Q: What does mTASK give for alpha-Mg2C3 (pressure: 6 GPa)?
A: The mean electron mass is 0.45 electron masses.

Task: estimate the MGGAC result for Ag2BaC2O6 in P-3 (in the unit cell of PbAg2C2O6).
Answer: mean electron mass 0.70 electron masses